- lithium strontium gallium oxide LiSrGaO3 [Cc, monoclinic]: r²SCAN volume 13.5 Å³/atom
- Ir8 Na1 O48 Sr15 Ta8 [P1, triclinic]: r²SCAN density 8.40 g/cm³, energy above competing phases 20 meV/atom
- LiReO3 [Im-3]: r²SCAN net magnetic moment 0.00 μB/atom
- iron cobalt carbide FeCo2C [P-3m1, trigonal]: r²SCAN shear modulus 74 GPa, Young's modulus 198 GPa
- iron aluminum boride FeAlB [Cmcm, orthorhombic], (170) surface plane: r²SCAN surface energy 1.33 J/m2
- holmium rhodium phosphide HoRh2P2 [P4/nmm, tetragonal]: r²SCAN (remark: 4f moments left out) net magnetic moment 0.00 μB/atom
- Cs3Cu8Sb4 [C2/m], (001) surface: r2SCAN+rVV10 surface energy 0.15 J/m2
- cesium lanthanum ruthenium telluride CsLa2RuTe2 [P-3m1, trigonal]: r²SCAN (remark: the magnetic order is undecided) net magnetic moment 0.17 μB/atom
- LaY2In3O9 [P63cm]: HSE06 net magnetic moment 0.00 μB/atom
- rubidium copper niobium telluride Rb2CuNbTe4 [C2, monoclinic]: r2SCAN+rVV10 formation energy -0.77 eV/atom
- calcium platinum oxide Ca3PtO6 [R-3, rhombohedral], (11-23) surface plane: r²SCAN surface energy 1.04 J/m2
- cobalt nickel silicide Co2NiSi [I-4m2, tetragonal]: r²SCAN net magnetic moment 0.68 μB/atom
- lutetium hafnium nitride Lu2Hf3N6 [C2/m, monoclinic]: PBEsol volume 13.0 Å³/atom
- Sr-Pb-Bi compound SrPbBi2 [P4/mmm, tetragonal]: r2SCAN+rVV10 formation energy -0.51 eV/atom
- potassium magnesium indium oxide KMg5InO7 [P2/m, monoclinic]: r2SCAN+rVV10 density 4.33 g/cm³, energy above competing phases 69 meV/atom, cohesive energy 4.96 eV/atom
- monoclinic LaS2, (11-2) surface plane: r2SCAN+rVV10 surface energy 0.79 J/m2
- calcium zinc titanium oxide Ca2ZnTiO5 [Ima2, orthorhombic]: HSE06 theoretical least direct gap 3.65 eV
- yttrium nitride Y2N [R-3m, rhombohedral]: r2SCAN+rVV10 density 5.07 g/cm³, energy above competing phases 81 meV/atom, cohesive energy 5.77 eV/atom, states at Fermi level 0.34 per eV per atom
- chromium titanium vanadium oxide Cr2Ti2V2O9 [P-3c1, trigonal]: HSE06 largest atomic moment 2.41 μB, magnetisation 0.00 T
- OsSbS [Pbca]: r2SCAN+rVV10 theoretical least direct gap 0.97 eV; vs measured: OsSbS (P21/c): band gap = 1.2 eV (thermal gap, from data above 700 K, resistivity vs temperature)
- WAlB MAB phase, (111) surface plane: r²SCAN surface energy 2.17 J/m2
- magnesium zinc gallium sulfide MgZnGa2S5 [P3m1, trigonal], (0001) surface plane: r²SCAN surface energy 0.08 J/m2
- Zr2Ge [I4/mcm]: r²SCAN formation energy -0.81 eV/atom
- scandium nickel boride Sc3Ni7B2 [Cmmm, orthorhombic]: r²SCAN density 6.54 g/cm³, energy above competing phases 62 meV/atom, cohesive energy 5.24 eV/atom, states at Fermi level 0.40 per eV per atom